## clean Co(0001) surface, C atom (in C2H5; bonded to 2 H and C, and to 3 Co of the surface; one of 2 alike) of the adsorbed product of the step ZnEt* → Zn* + Et* (earlier: ZnEt2 dissociates at its bond to Et), θ = 1.19 nm⁻²
r2SCAN ΔSCF on r2SCAN+rVV10 geometries results
remark: not checked against measurements; the product may have lower forms
ΔBE (C 1s, adsorbate-free surface WF added) vs. C bonded to 3 H and C in DEZn gas: -1.33 eV
initial-state part of the C 1s shift (relative to C bonded to 3 H and C in gaseous ZnEt2, after adding the adsorbate-free surface's work function): 2.30 eV
final-state (screening) part of the C 1s shift (relative to C bonded to 3 H and C in gaseous ZnEt2, after adding the adsorbate-free surface's work function): -3.63 eV

## reaction HfHCpCl2* → HfHCl2* + (Cp)* on Hf/N-terminated HfN(100)
optB88-vdW//rev-vdW-DF2 results
remark: this method puts whole depositions too far uphill
ΔrE for separately adsorbed species: 0.68 eV

## hexagonal TaN in P-62m, vacancy-mediated iron diffusion, on the Ta sublattice, in a pair with one Ta vacancy
optB86b-vdW on r2SCAN geometries results
remark: not checked against measurements; may not be converged with the cell's size
binding energy of the solute–vacancy pair (positive values mean binding): -0.23 eV

## cubic MgO in Fm-3m, complex formed by a sodium substitutional on magnesium and a nitrogen substitutional on oxygen, charge +3, spin 1/2, about C1 symmetry, nucleus: N with 2 O at 1.36 to 1.37 Å, 3 Mg at 1.96 to 2.35 Å and 1 Na at 2.31 Å, part of the defect and with the most spin
r2SCAN on HSE06 geometries results
¹⁴N nuclear quadrupole coupling constant: 5.18 MHz
N↑ − N↓ in the atom's Voronoi cell: 0.528 electrons

## amorphous oxide of Ga and Zn in the atomic ratio 2:1, O atom (bonded to 2 Ga and 1 Zn; 2.82 Å from the defect) at an O vacancy holding one H (charge +1; as H on metal; the missing O was bonded to 3 Ga; nearest metals Ga at 1.8 Å, Ga at 1.9 Å, Ga at 2.9 Å, Ga at 3.5 Å and Zn at 3.5 Å)
HSE06 on r2SCAN geometries results
remark: such values missed their lab check; a learned potential made the glass
¹⁷O quadrupolar coupling constant C_Q: 5.98 MHz

## oxygen vacancy near the interface between nitrided SiO2 and the polar faces of 4H-SiC, 0.4 Å into the amorphous SiO2 from interface 1, the Si face, (0001), of 4H-SiC against nitrided SiO2, total charge 0, reaction: Si-Si + HF → Si-F + H-Si
HISS results
remark: one path at one site in one model; may include a change elsewhere in the stack; not checked against measurements
ΔE‡ (forward): 1.18 eV
reverse energy barrier: 2.70 eV
total-energy change from initial to final state: -1.53 eV

## germanium at the Σ5 (310)[001] symmetric tilt grain boundary in fcc rhodium, one solute per 0.91 nm² of boundary area
RPBE results
remark: the same calculation in r2SCAN missed its lab check
ΔE_seg for the most stable segregation site, bulk Rh substitutional reference (negative = attractive): -0.59 eV

## amorphous oxide of Ga and Zn in the atomic ratio 1:2, Zn atom (bonded to 4 O; 3.86 Å from the defect) at interstitial H (charge +1; as a hydroxyl; nearest metals Zn at 2.4 Å, Ga at 2.4 Å, Zn at 2.5 Å, Zn at 2.7 Å and Ga at 2.9 Å)
r2SCAN meta-GGA results
remark: not checked against measurements; a learned potential made the glass; without the cell's charged background, about 0.2 eV higher per unit of positive charge; with the core hole its sign may differ
initial-state Zn 1s core-level binding energy shift relative to the Zn average in the defect-free film: 0.19 eV
Zn 1s BE shift (initial state only, same atom, defective minus pristine): -0.14 eV

## zinc-blende GaP in F-43m, Si on Ga's site next to Si on Ga's site, charge 0, Cs symmetry, local vibrational mode: the 2nd highest of 6
RPBE at r2SCAN's lattice results
remark: the structure may be metastable in r2SCAN
vibrational wavenumber in the harmonic approximation using a cell with 64 sites and a single k point: 482 cm-1

## the reaction 3 Cu(s) + Al(CH3)3(g) → Cu3Al(s) + 3/4 C(s) + 9/4 CH4(g)
rev-vdW-DF2 results
remark: this method missed its lab check, putting depositions too far uphill
reaction energy from total electronic energies: -2.03 eV
reaction Gibbs energy at 200 °C with all gaseous species at partial pressures of 1 bar: -2.38 eV
reaction Gibbs energy at 300 °C with all gaseous species at partial pressures of 1 bar: -2.45 eV
reaction Gibbs energy at 400 °C with all gaseous species at partial pressures of 1 bar: -2.52 eV

## wurtzite AlN, complex formed by a nitrogen monovacancy and a carbon substitutional on nitrogen, charge +2, Cs symmetry, local vibrational mode: the only one
r2SCAN meta-GGA results
remark: may lie within the host's longitudinal optical band
ω_harm: 925 cm-1

## (001) surface of monoclinic ZrO2, hydroxylated with 7.5 bridging OH per nm², reaction O-TiCl3* + H2O → O-TiCl2(OH)* + HCl (co-reactant's ligand exchange; following O-H* + TiCl4 → O-TiCl3* + HCl; the grafted Ti is bonded to two O and one OH of the surface), 1.07 nm² supercell
HSE06-D3(BJ)//r2SCAN+rVV10 results
remark: r2SCAN+rVV10 missed its lab check on barriers; a lower path may exist; the barrier may be largely the molecule's release from another site
reaction barrier with respect to the adsorbed initial state: 1.70 eV
saddle-point energy relative to the reactant asymptote: 0.49 eV
reverse energy barrier starting from an intermediate: 0.79 eV

## otherwise H-covered 2×1 surface of 3C-SiC(001), reaction CH3Cl(g) → CH3* + Cl* (dissociative adsorption) at the two atoms of one dimer (bare Si and bare Si), 1.52 nm² surface cell
r2SCAN+rVV10 results
remark: not checked against measurements
reactant adsorption energy (negative if bound): -0.73 eV
product energy referenced to the separated reactants: -4.64 eV

## gas-phase reaction Os(PF3)5 → Os(PF3)4 + PF3
a collision-limit estimate on ωB97M-V//PBE0-D3(BJ) results
remark: not checked against measurements
log10(k∞,max/s⁻¹) at 300 °C: -0.2
log10(k∞,max/s⁻¹) at 400 °C: 2.7

## interstitial Pt in a-SiN:H with 20 at.% H, q = +4, midgap Fermi level, mean over the most stable site in each supercell
DD-PBE0 on r2SCAN geometries results
remark: not checked against measurements; the glass is a bond-switching model; charge or spin leaves the guest in some cells; the guest binds to a flaw of the glass in some cells
dissolution energy with respect to a free Pt atom: 3.31 eV

## a-InGaZnO (In:Ga:Zn = 2:3:1), Ga atom (bonded to 4 O at 1.80 to 1.92 Å) (the higher in coupling of 2 such), defect-free, melt-quenched sample 3
HSE06 on r2SCAN geometries results
remark: such values missed their lab check; a learned potential made the glass
⁷¹Ga QCC (C_Q): 23.3 MHz

## clean (100) surface of germanium with p(2×2) ordering of buckled dimers, I atom (bonded to Ge of the surface; one of 2 alike) of reacted SiI4 (split into I2Si (on Ge) and 2 × I (on Ge)), θ = 0.78 nm⁻²
r2SCAN ΔSCF on r2SCAN+rVV10 geometries results
remark: not checked against measurements; other products may be lower
I 3d5/2 binding energy minus that of I bonded to Si in gaseous SiI4: -2.62 eV
I 3d5/2 CLS in the initial-state approximation, relative to I bonded to Si in isolated SiI4 molecules: -0.75 eV
I 3d5/2 BE shift due to final-state effects, referenced to I bound to Si in SiI4 vapor: -1.87 eV

## aqueous cleavage of the Si-O bond of Si(OH)3-OAs(OH)2 (a cluster model of arsenic-doped oxide) by H3PO4 with H3O⁺, associative reaction path, 1 M etchant as a preformed complex, 3 added explicit waters
ωB97M-V/C-PCM//B3LYP-D4 results
remark: this method missed its lab check
effective activation Gibbs energy at 25 °C (maximum rise above the lowest preceding minimum, reactants included): 69.3 kJ mol⁻¹
common logarithm of the transition-state theory (TST) rate per bond per second with 1 molar pre-associated etchant at 25 °C: 0.7

## t-ZrO2 (101) slab in vacuum (P42/nmc, 6 cation layers), 3.6 × 3.6 × 5.2 Å cell setting, bare surfaces, 1 Zr replaced by Ba in the topmost cation layer and 1 O removed from the slab per 45 Å² cell
r2SCAN+rVV10 results
remark: not checked against measurements; the k-mesh can miss a band edge
vacuum level on the side nearer the dopants minus the valence band edge energy: 5.68 eV
E_vac − E_VBM at the far surface: 6.92 eV
EA (surface nearest the dopants): 1.65 eV
electron affinity of the far surface: 2.89 eV
theoretical energy band gap (counting any surface states): 4.03 eV

## amorphous SiO2 with 4.1 OH/nm², band of the C-C stretch of CH bonded to two C and Ru (the higher in wavenumber of 2 such; 2 modes per cell) at the reacting site before the step O-H* + O-Ru(C5H5)* → (O)2Ru* + CpH (earlier: RuCp2 binds at O-H and loses Cp as CpH), cell area 1.5 nm²
rev-vdW-DF2 results
remark: not checked against measurements; one small patch, and a learned potential made the glass
integrated IR absorption intensity per cell, polarised along the surface normal: 0.3 km/mol

## zincblende GaAs in F-43m, interstitial chlorine atom, [defect] = 1×10²⁰ cm⁻³, q = +1, ignoring scattering from mobile carriers
r2SCAN + T-matrix and Boltzmann transport results
remark: this method missed its lab check on dopants that give free carriers; the defect's scattering is probably a little low; rough, as an atom is too loosely held to be harmonic
lattice thermal conductivity κL at 200 K: 30.9 W m-1 K-1
lattice thermal conductivity κL at 400 K: 18.1 W m-1 K-1
lattice thermal conductivity κL at 600 K: 12.9 W m-1 K-1

## pyridine adsorbed on bare α-Al2O3(1-102), adsorbed without dissociation, 0.82/nm²
r2SCAN+rVV10 results
deformation energy of the surface: 0.29 eV
adsorbate contribution to the deformation energy: 0.03 eV
adsorbate-surface interaction energy relative to the deformed fragments: -2.13 eV
nonlocal dispersion component of E_ads: -0.35 eV

## hydroxylated (-111) surface of monoclinic HfO2 (2.3 terminal OH/nm², 2.3 bridging OH/nm², 2.3 H2O/nm²), O atom (bonded to C, and to Hf of the surface) of intact adsorbed acetic acid, θ = 0.76 nm⁻²
HSE06 ΔSCF on r2SCAN+rVV10 geometries results
remark: not checked against measurements; at best metastable, as a reacted form is lower
O 1s binding energy minus that of O bonded to C in gaseous AcOH: -0.75 eV

## tetragonal PbTiO3, nitrogen substitutional on oxygen, Wyckoff position 2c, coordinated by 2 Ti at an average distance of 1.97 Å
DD-RSH-CAM results
remark: a further charge may be stable; this method missed its lab check
max. stable charge state q: 5 e